Computed values

Cs2TlCl5 in I4mm by r2SCAN0 => computed minimum direct band gap 4.628 eV
Li2CdSiS2Te2 in #5 by DFT-PBEsol => computed minimum direct band gap 1.860 eV